Task: estimate the DFT-r2SCAN result for the Sc₂Re₃Al(0001) surface (space group P6₃/mmc).
Answer: surface energy γ 2.09 J/m2

Task: estimate the DFT-PBEsol result for the YHf₂ZrN₄(011̄5) surface (space group R3̄m).
Answer: work function φ 2.37 eV

Q: What does DFT-r2SCAN give for the TiVO₃(112̄0) surface (space group R3c)?
A: The ionization potential is 4.27 eV.

Task: estimate the DFT-r2SCAN result for YVRu₂ (space group P4/mmm).
Answer: rigidity modulus 60 GPa and Young modulus 162 GPa

Q: What does r²SCAN+rVV10 give for CsSi (space group I4₁/acd)?
A: The net magnetization is 0.00 μ_B/atom.

Task: estimate the r²SCAN+rVV10 result for HgBeTe₂ (space group I4̄2d).
Answer: surface tellurium vacancy formation energy 1.25 eV

Task: estimate the DFT-r2SCAN result for SrCu₂Al₃ (space group P6/mmm).
Answer: rigidity modulus 61 GPa and Young modulus 147 GPa

Task: estimate the r²SCAN+D4 result for Bi₆Mo₂O₁₅ (space group C2).
Answer: calculated minimum direct band gap 2.46 eV

Task: estimate the DFT-r2SCAN result for ZrSn₂ (space group Cmcm).
Answer: volume per atom 23.2 Å³ per atom

Q: What does r²SCAN+U give for the Ca₂Fe₁₀O₁₇(0001) surface (space group P321) (remark: may be polar)?
A: The surface energy γ is 1.12 J/m2.

Q: What does DFT-r2SCAN give for oxygen dissolved at low concentration in Ti₄SiN₃ (space group P6₃/mmc)?
A: The heat of solution of oxygen on the nitrogen sublattice is -4.29 eV, the enthalpy of solution of O substituting for N at the solubility limit is 0.22 eV and the volume change per O atom substituting for N is 0.7 Å³.

Q: What does DFT-r2SCAN give for Pd₃₆B₇ (space group C2)?
A: The volume per atom is 13.9 Å³ per atom.

Task: estimate the DFT-r2SCAN result for BaSrAu₄O₈ (space group I4̄).
Answer: crystallographic density Dx 9.20 g/cm^3, signed distance to the hull of all other phases (positive above) 4 meV per atom and E_coh 4.06 eV per atom

Task: estimate the r²SCAN+rVV10 result for ZnAlSbTe (space group P222₁).
Answer: heat of formation -0.34 eV per atom

Task: estimate the band alignment in G0W0 (on r²SCAN's bands) result for the RaBa(O₂)₂(100) surface (space group C2/m).
Answer: ionisation energy of the most stable surface (G₀W₀) 6.05 eV and EA (G0W0) 1.23 eV

Q: What does DFT-r2SCAN give for Mg₁₇Zn₁₂ (space group I4̄3m)?
A: The bulk modulus K is 54 GPa.

Q: What does r²SCAN+rVV10 give for GaAlGeSiSe₂ (space group R3̄m)?
A: The heat of formation is -0.51 eV per atom.

Q: What does r²SCAN, against HSE06's band edges give for the point defect Cuᵢ in LuYAl₂O₆ (space group Pmn2₁)?
A: The defect donor level below the conduction band edge is 1.75 eV, the EA − EV is 6.10 eV and the depth ΔE of the deepest defect level from the closer of Ec and Ev is 1.75 eV.

Task: estimate the DFT-r2SCAN result for BaYSc4Te8 (space group P2/m).
Answer: volume per atom 33.1 Å³ per atom

Task: estimate the DFT-r2SCAN result for Lu₂Co₃CuB₄ (space group P4̄m2).
Answer: calculated bandgap energy 0.00 eV

Q: What does HSE06 (on a learned potential's structures, which DFT didn't relax again where its forces were small, with any size correction from that potential's own relaxations, and in HSE06's lattice) give for ZnAl2O4 spinel (space group Fd-3m) (ion: Cu, by: interstitial, directions: 1)?
A: The copper interstitial migration energy along the most favorable pathway (HSE06) is 0.14 eV.

Q: What does DFT-HSE06 give for Zn₂SiO₄ (space group Pbca)?
A: The calculated minimum direct band gap is 4.61 eV, the crystallographic density Dx is 4.53 g/cm^3 and the signed distance to the hull of all other phases (positive above) is 54 meV per atom.
In experiments on Zn2SiO4 (willemite, R-3), the band gap is 5.4 eV and the density is 4.04 g/cm³ (specific gravity of natural mineral).

Q: What does r²SCAN+rVV10 give for KSbTe2 (space group Fd-3m)?
A: The volume per atom is 34.8 Å³ per atom.

Q: What does BEEF-vdW, on RPBE's structures give for the (001) surface of Hf3Si2S (space group Pmmn) (slab: large)?
A: The BEEF-vdW oxygen adsorption energy E_ads is -0.55 eV.

Task: estimate the r²SCAN+rVV10 result for Ba₂PdO₃ (space group Immm).
Answer: crystallographic density Dx 6.88 g/cm^3, signed distance to the hull of all other phases (positive above) -67 meV per atom and E_coh 5.16 eV per atom

Task: estimate the DFT-r2SCAN result for Sc₈InSe₆S₆ (space group C2/m).
Answer: rigidity modulus 26 GPa and Young modulus 60 GPa

Task: estimate the DFT-r2SCAN result for the MoReB₂(110) surface (space group I4₁md).
Answer: surface energy γ 1.81 J/m2

Q: What does DFT-PBEsol give for Heusler LaAg₂In?
A: The heat of formation is -0.38 eV per atom.

Q: What does DFT-r2SCAN give for Mg₆Al₂O₉ (space group P3̄1m)?
A: The bulk modulus K is 168 GPa.

Q: What does DFT-r2SCAN give for the Cu₆PtO₈(100) surface (space group Immm)?
A: The surface energy γ is 0.73 J/m2.

Q: What does evGW0 from r²SCAN give for LiBC (space group P63/mmc)?
A: The evGW0 direct band gap is 2.10 eV.

Q: What does DFT-r2SCAN give for LiTi₃O₄ (space group P3̄1m) (remark: the magnetic order is undecided)?
A: The net magnetization is 0.25 μ_B/atom.